Computed values

At the r2SCAN level, Ta2Co2RuIrZn2 in P-4m2, tetragonal shows a CIELAB lightness L* of 76, a redness (a*) of -2, a CIE b* of 1 and a chroma in the CIE L*a*b* colour space of 2.

At the r2SCAN level, Hf6ON in P-31c, trigonal shows a Hf–N nearest-neighbor distance of 2.22 Å and a Hf–O nearest-neighbor distance of 2.26 Å.